Computed values

crystal  symmetry  case  functional  result
Nb3W2  C2/m  in the V3W2 lattice  r2SCAN  average nearest-neighbor distance 2.616 Å; Nb-site bond distance averaged over the first neighbor shell 2.786 Å
antimony telluride (Sb2Te3)  R-3m  (10-10)-plane biaxial strain: +1.5%, cell clamped out of plane  r²SCAN+D3(BJ)  average nearest-neighbor distance 3.025 Å; minimum first-shell distance around Sb 2.984 Å; largest Sb–ligand distance in the first coordination shell 3.217 Å
In2PbS5  P1  in the In2SnS5 lattice  HSE06  average nearest-neighbor distance 2.435 Å; average distance from the Pb site to its 4 nearest neighbors 2.509 Å
MgPb3TeSe3  P1  in the MgCd3TeSe3 lattice  PBEsol  average nearest-neighbor distance 2.742 Å; average distance from the Pb site to its 4 nearest neighbors 2.943 Å
Ti4AgAl5  P4/mmm  +2.4% uniaxial strain along [001], other dimensions held  r2SCAN  average nearest-neighbor distance 2.831 Å; minimum first-shell distance around Ag 2.837 Å; largest Ag–ligand distance in the first coordination shell 2.882 Å
TaW3  Immm  +3% biaxial strain in the (100) plane, other dimensions held  r2SCAN  average nearest-neighbor distance 2.805 Å; minimum first-shell distance around W 2.798 Å; largest W–ligand distance in the first coordination shell 2.862 Å
Ti2Cu3  I4/mmm  (001)-plane biaxial strain: +1%, cell clamped out of plane  PBEsol  average nearest-neighbor distance 2.592 Å; minimum first-shell distance around Cu 2.537 Å; largest Cu–ligand distance in the first coordination shell 3.122 Å
In2AlAs3  I4/mmm  in the In2GaAs3 lattice  r2SCAN  average nearest-neighbor distance 2.715 Å; average distance from the Al site to its 6 nearest neighbors 2.741 Å
MnCoPd2Ni2  P2/m  under uniaxial strain of +1.5% in the [010] direction, other dimensions fixed  PBEsol  average nearest-neighbor distance 2.533 Å; minimum first-shell distance around Ni 2.509 Å; largest Ni–ligand distance in the first coordination shell 2.883 Å
Li3SbO4  I4/mmm  on the lattice of Li3UO4  PBEsol  average nearest-neighbor distance 2.038 Å; average distance from the Sb site to its 6 nearest neighbors 2.112 Å
Cu2HgGa2S5  Cm  on the lattice of Cu2HgIn2S5  r2SCAN  average nearest-neighbor distance 2.363 Å; average distance from the Ga site to its 4 nearest neighbors 2.379 Å
C3H9ClSi  P21/m  [001]–[010] shear strain: +1.8%  HSE06+D3  average nearest-neighbor distance 1.218 Å; minimum first-shell distance around H 1.090 Å; largest H–ligand distance in the first coordination shell 1.093 Å
HfZr3NbN5  Imm2  [001]–[010] shear strain: +4.5%  r2SCAN  average nearest-neighbor distance 2.250 Å; minimum first-shell distance around Zr 2.267 Å; largest Zr–ligand distance in the first coordination shell 2.316 Å
Ag3In4Sn  P4mm  in the Ni3In4Sn lattice  r2SCAN  average nearest-neighbor distance 2.856 Å; Ag-site bond distance averaged over the first neighbor shell 2.895 Å
Pb3Ge2Sn  I-4m2  (001)-plane biaxial strain: -2.25%, cell clamped out of plane  r2SCAN  average nearest-neighbor distance 2.726 Å; minimum first-shell distance around Ge 2.666 Å; largest Ge–ligand distance in the first coordination shell 2.718 Å
WRu2Ni3Al4  P4mm  under uniaxial strain of +3% in the [110] direction, other dimensions fixed  r2SCAN  average nearest-neighbor distance 2.518 Å; minimum first-shell distance around Ni 2.472 Å; largest Ni–ligand distance in the first coordination shell 2.974 Å